DFT results

2H-aluminium phosphide, on the lattice of GaP
functional: HSE
computed min. direct gap: 3.231 eV
lab value: unstrained AlP (F-43m): smallest direct gap 3.6 eV (298 K, at zone centre)